{"compound": "NbNi/ZrO₂", "method": "r2SCAN", "remark": "a learned potential made the glass; this method failed a lab check: effective work function on HfO₂", "effective work function [eV]": 4.01}
{"compound": "Co₃Ti/ZrO₂", "method": "r2SCAN", "remark": "a learned potential made the glass; this method failed a lab check: effective work function on HfO₂", "effective work function [eV]": 4.09}
{"compound": "AuNb on amorphous SiO2", "method": "r2SCAN", "remark": "a learned potential made the glass", "effective work function [eV]": 4.34, "work function of the parted electrode [eV]": 4.45, "unrelaxed work of separation [J/m²]": 0.295}
{"compound": "PbTa/Al₂O₃", "method": "r2SCAN", "remark": "a learned potential made the glass; this method failed a lab check: effective work function on HfO₂", "effective work function [eV]": 4.32}
{"compound": "InSr/SiO₂", "method": "r2SCAN", "remark": "a learned potential made the glass", "effective work function [eV]": 2.89, "work function of the parted electrode [eV]": 2.48, "unrelaxed work of separation [J/m²]": 1.99}
{"compound": "Co₃Al/ZrO₂", "method": "r2SCAN", "remark": "a learned potential made the glass; this method failed a lab check: effective work function on HfO₂", "effective work function [eV]": 4.07}
{"compound": "BiCa/Al₂O₃", "method": "r2SCAN", "remark": "a learned potential made the glass; this method failed a lab check: effective work function on HfO₂", "effective work function [eV]": 3.48}
{"compound": "BeV on amorphous SiO2", "method": "r2SCAN", "remark": "a learned potential made the glass", "effective work function [eV]": 3.90, "work function of the parted electrode [eV]": 3.99, "unrelaxed work of separation [J/m²]": 1.90}
{"compound": "AlBe/Al₂O₃", "method": "r2SCAN", "remark": "a learned potential made the glass; this method failed a lab check: effective work function on HfO₂", "effective work function [eV]": 3.60}
{"compound": "AlRu on amorphous Al2O3", "method": "r2SCAN", "remark": "a learned potential made the glass; this method failed a lab check: effective work function on HfO₂", "effective work function [eV]": 3.82}
{"compound": "TcSi₃/HfO₂", "method": "r2SCAN", "remark": "a learned potential made the glass; this method failed a lab check: effective work function on HfO₂", "effective work function [eV]": 3.87}
{"compound": "Fe on amorphous SiO2", "method": "r2SCAN", "remark": "a learned potential made the glass", "effective work function [eV]": 4.16, "work function of the parted electrode [eV]": 3.96, "unrelaxed work of separation [J/m²]": 1.77}
{"compound": "Hf₃Sc/HfO₂", "method": "r2SCAN", "remark": "a learned potential made the glass; this method failed a lab check: effective work function on HfO₂", "effective work function [eV]": 3.48}
{"compound": "Mo₃La/SiO₂", "method": "r2SCAN", "remark": "a learned potential made the glass", "effective work function [eV]": 3.26, "work function of the parted electrode [eV]": 2.60, "unrelaxed work of separation [J/m²]": 1.96}
{"compound": "AlGa/Al₂O₃", "method": "r2SCAN", "remark": "a learned potential made the glass; this method failed a lab check: effective work function on HfO₂", "effective work function [eV]": 3.77}
{"compound": "Pt₃Mg/HfO₂", "method": "r2SCAN", "remark": "a learned potential made the glass; this method failed a lab check: effective work function on HfO₂", "effective work function [eV]": 4.54}
{"compound": "Ir₃Y/HfO₂", "method": "r2SCAN", "remark": "a learned potential made the glass; this method failed a lab check: effective work function on HfO₂", "effective work function [eV]": 3.98}
{"compound": "Zr₃Sc/ZrO₂", "method": "r2SCAN", "remark": "a learned potential made the glass; this method failed a lab check: effective work function on HfO₂", "effective work function [eV]": 3.66}
{"compound": "Pt₃Al/Al₂O₃", "method": "r2SCAN", "remark": "a learned potential made the glass; this method failed a lab check: effective work function on HfO₂", "effective work function [eV]": 5.00}
{"compound": "LaW/SiO₂", "method": "r2SCAN", "remark": "a learned potential made the glass", "effective work function [eV]": 3.19, "work function of the parted electrode [eV]": 2.64, "unrelaxed work of separation [J/m²]": 2.23}
{"compound": "Ag₃Ru/Al₂O₃", "method": "r2SCAN", "remark": "a learned potential made the glass; this method failed a lab check: effective work function on HfO₂", "effective work function [eV]": 4.20}
{"compound": "CoNb/ZrO₂", "method": "r2SCAN", "remark": "a learned potential made the glass; this method failed a lab check: effective work function on HfO₂", "effective work function [eV]": 3.96}
{"compound": "LuW/ZrO₂", "method": "r2SCAN", "remark": "a learned potential made the glass; this method failed a lab check: effective work function on HfO₂", "effective work function [eV]": 3.54}
{"compound": "Tl/Al₂O₃", "method": "r2SCAN", "remark": "a learned potential made the glass; this method failed a lab check: effective work function on HfO₂", "effective work function [eV]": 3.78}
{"compound": "Nb₃Ru/Al₂O₃", "method": "r2SCAN", "remark": "a learned potential made the glass; this method failed a lab check: effective work function on HfO₂", "effective work function [eV]": 3.77}
{"compound": "Zn3Sn on amorphous HfSiO4", "method": "r2SCAN", "remark": "a learned potential made the glass; this method failed a lab check: effective work function on HfO₂", "effective work function [eV]": 4.33}
{"compound": "MoTa/Al₂O₃", "method": "r2SCAN", "remark": "a learned potential made the glass; this method failed a lab check: effective work function on HfO₂", "effective work function [eV]": 3.90}
{"compound": "Bi₃Ta/ZrO₂", "method": "r2SCAN", "remark": "a learned potential made the glass; this method failed a lab check: effective work function on HfO₂", "effective work function [eV]": 4.16}
{"compound": "ReZr on amorphous HfO2", "method": "r2SCAN", "remark": "a learned potential made the glass; this method failed a lab check: effective work function on HfO₂", "effective work function [eV]": 3.55}
{"compound": "Os₃Ga/HfSiO₄", "method": "r2SCAN", "remark": "a learned potential made the glass; this method failed a lab check: effective work function on HfO₂", "effective work function [eV]": 4.18}
{"compound": "Ir3Zn on amorphous HfO2", "method": "r2SCAN", "remark": "a learned potential made the glass; this method failed a lab check: effective work function on HfO₂", "effective work function [eV]": 4.52}
{"compound": "Hf₃In/HfO₂", "method": "r2SCAN", "remark": "a learned potential made the glass; this method failed a lab check: effective work function on HfO₂", "effective work function [eV]": 3.58}